DFT results

At the MACE-MPA-0 (machine-learned potential) level, hexagonal AlB2Sb3 (#187) (remark: doubtful: it includes the strain energy of another functional's geometry) shows a formation energy of 0.5 eV/atom.